1. ordered In0.25Ga0.75P0.5Sb0.5 (space group P-4m2, #115), -2% biaxial strain in the (001) plane: r2SCAN (remark: without LO-TO splitting) highest phonon wavenumber at q = 0 (without LO–TO splitting) 339 cm^-1
2. TlCu2NbS4 (space group Ama2, #40): PBEsol formation energy from the elements -0.63 eV per atom
3. LaAg2HgSi (space group I4mm, #107): HSE06 formation energy from the elements -0.36 eV per atom
4. V2TiS5Te (space group P3m1, #156): r²SCAN+D3(BJ) mean density of states in a window of roughly ±0.2 eV centred on E_F 0.341 states/eV per atom, near-E_F spin polarization 5.10 %, largest atomic spin magnetic moment 1.098 μB
5. ordered Ga0.5Al0.5As0.5Sb0.5 (space group Pmc21, #26), +1% biaxial strain in the (100) plane: PBEsol+D3(BJ) volume 25.4 Å³/atom
6. W2Co (space group Cmmm, #65): PET-OMat-S (machine-learned potential) lowest ω_opt(Γ) (< 0 if imaginary) 95.40 cm^-1
7. Ba3Be3AsP2H3 (space group R3): HSE06 calculated electronic band gap 2.11 eV
8. Ca3La2 (space group R-3m), at 6 GPa: PBEsol volume 30.9 Å³/atom
9. LaZrPt2Ge2 (space group P-3m1, #164): r2SCAN mean density of states in a window of roughly ±0.2 eV centred on E_F 0.437 states/eV per atom, free-carrier plasma energy averaged over all directions 3.655 eV, intraband plasma frequency ω_p (E ∥ ab) 3.460 eV, bare c-axis plasma frequency ω_p,c 4.017 eV, ρ × λ (directional average) 20.41 10⁻¹⁶ Ω m², bulk resistivity × MFP, basal plane 22.77 10⁻¹⁶ Ω m²
10. Sb2S2Se (space group R-3m): SevenNet-0+D3(BJ) (machine-learned potential) isotropic shear modulus μ (Hill approximation) 10.79 GPa, polycrystalline Young's modulus (Hill) 28.44 GPa, elastic stiffness coefficient c11 51.15 GPa, elastic stiffness coefficient c12 24.09 GPa, elastic stiffness coefficient c13 17.39 GPa, elastic stiffness coefficient c33 28.25 GPa
11. Se (space group C2/m, #12), at 3 GPa: rVV10 lowest ω_opt(Γ) (< 0 if imaginary) 76.31 cm^-1
12. ordered ZnSnSb1.5P0.5 (space group C2, #5): optB88-vdW (remark: doubtful: it includes the strain energy of another functional's geometry) ΔE_mix vs. I-42d ZnSnP2 and I-42d ZnSnSb2 19.15 meV atom⁻¹
13. RbCdBiF6 (space group P312, #149): SevenNet-0 (machine-learned potential) formation energy from the elements -2.41 eV per atom
14. Ga3SeS (space group P2/m, #10): HSE06 (remark: without LO-TO splitting) highest phonon wavenumber at q = 0 (without LO–TO splitting) 240 cm^-1
15. LiYOS (space group P4/nmm, #129): AM05 volume 15.4 Å³/atom
16. BAl3P3As (space group Pmm2): PBEsol longitudinal sound speed in the polycrystalline material 7.484 km s⁻¹, transverse acoustic velocity v_T in polycrystalline form 4.199 km s⁻¹, elastic Debye temperature θ_D 525.3 K